Within rev-vdW-DF2, atomic H adsorbed on Ru(0001) precovered with 6.9 Cl per nm² (1.02 nm² cell) is found to have a net Bader charge of the adsorbate of -0.22 e, an adsorption-induced work function change of -0.05 eV and a highest harmonic vibrational frequency of the adsorbate of 1149 cm-1.
Within DFT-r2SCAN, an O atom (bonded to 1 In, 1 Ga and 1 Zn; 3.74 Å from the defect) at interstitial H (charge +1; as a hydroxyl; nearest metals Ga at 2.4 Å, In at 2.7 Å, Zn at 2.9 Å, In at 2.9 Å and Zn at 3.2 Å) in amorphous InGaZnO4 of low density (4.75 g/cm³) (remark: not checked against measurements; a learned potential made the glass; without the cell's charged background, about 0.2 eV higher per unit of positive charge; with the core hole its sign may differ) is found to have an O 1s binding energy shift in the initial-state approximation, relative to the O mean in the pristine film of 0.55 eV and an initial-state oxygen 1s core-electron binding energy minus that of the same atom without the defect of 0.18 eV.
Within r2SCAN+rVV10, the reaction Si-N + H2O → Si-OH + H-N of one molecule with one Si-N bond in silicon-rich hydrogenated amorphous silicon nitride (SiN:H) with 13% H (modelled as Si52N56H16) (at one 1.73 Å bond picked as typical, with the attacked Si bonded to 1 H, 2 N and 1 Si, and the leaving N to 3 Si at angles of 108° and 127° to the bond) (remark: this method missed its lab check on reaction energies; the glass is a bond-switching model; the attacked bond doesn't fully break) is found to have a ΔGr (T = 25 °C, pi = 1 bar for every gas) of 1.00 eV, a ΔGr (T = 400 °C, pi = 1 bar for every gas) of 1.62 eV and a ΔGr (T = 900 °C, pi = 1 bar for every gas) of 2.42 eV.
Within DFT-HSE06, an interstitial B atom in 4H-silicon carbide [P6_3mc] (4H polytype, charge +2, spin 1/2, about C3v symmetry, nucleus: Si with 4 C at 1.87 to 2.02 Å, 3.67 Å from the atom with the most spin, mean of 3 alike) is found to have a N↑ − N↓ in the atom's Voronoi cell of 0.018 electrons, a Ns↑ − Ns↓ in the atom's PAW sphere of 0.003 electrons, a net p-electron spin within the atom's projector augmented-wave sphere of 0.006 electrons and an integrated d spin density inside the atomic PAW sphere of 0.002 electrons.
Within RPA@PBEsol//r2SCAN+rVV10, adsorbed WF6 on amorphous SiO2 at an OH coverage of 4.1 groups per nm² (molecular adsorption, coverage 0.69 nm⁻²) (remark: not checked against measurements; one small patch, and a learned potential made the glass; the surface is metastable, as it has a lower form; at best metastable, as a reacted form is lower in r2SCAN+rVV10) is found to have an E_ads (negative for stable adsorption) of -0.42 eV.
the gas-phase ligand-exchange TS for Ta(CH3)3Cl2 + AlH3 → TaH(CH3)2Cl2 + AlH2(CH3) (reaction step 2 of 2 on the singlet potential energy surface) was studied in ωB97X-D3(BJ), where its absolute value of the imaginary frequency equals 122 cm-1, its Ta···Al separation in the additional bonding contact between the reactants equals 2.90 Å, its MBO of the extra Ta–Al bond between the two reactants equals 0.32 and its Σq_Hirshfeld (atoms of reactant 1) equals 0.14 e.
Within r2SCAN + T-matrix and Boltzmann transport, substitutional Au in diamond cubic silicon [Fd-3m] (+1 charge state, 1 × 10²⁰ defects per cm³, excluding phonon scattering by free carriers) (remark: this method missed its lab check on dopants that give free carriers; rough, as its electronic state depends on the k-points; rough, as an atom is too loosely held to be harmonic; sensitive to a small gap between the defect's levels) is found to have a mode-averaged phonon scattering rate at 1 THz due solely to defect-induced mass disorder of 1.3 ns⁻¹, a mode-averaged phonon scattering rate at 1.5 THz due solely to defect-induced mass disorder of 12 ns⁻¹, a mode-averaged phonon scattering rate at 2 THz due solely to defect-induced mass disorder of 140 ns⁻¹, a mode-averaged phonon scattering rate at 3 THz due solely to defect-induced mass disorder of 150 ns⁻¹, a mode-averaged phonon scattering rate at 4 THz due solely to defect-induced mass disorder of 76 ns⁻¹ and a mode-averaged phonon scattering rate at 6 THz due solely to defect-induced mass disorder of 74 ns⁻¹.
Within transition-state theory on optB88-vdW//r2SCAN+rVV10, the reaction CF3C2H4SH → C3H4F3S* + H* (by S-H scission, opening one of the surface's Si-N bonds) on amorphous Si3N4 with 4.3 NH2 and 4.3 NH per nm² (1.16 nm² cell, gas at 10 Pa) (remark: r2SCAN+rVV10 missed its lab check on sticking probabilities; its edge-sharing tetrahedra may be unusually reactive; one patch of a glass that a learned potential made; the product can fall back, so it assumes a further step that takes 1 s; the slab has a lower form; with estimated vibrations) is found to have a lg(r_net / s⁻¹) per site, competing pathways excluded, T = 150 °C of -8.4, a lg(r_net / s⁻¹) per site, competing pathways excluded, T = 250 °C of -9.6, a lg(r_net / s⁻¹) per site, competing pathways excluded, T = 350 °C of -10.5 and a lg(r_net / s⁻¹) per site, competing pathways excluded, T = 450 °C of -11.1.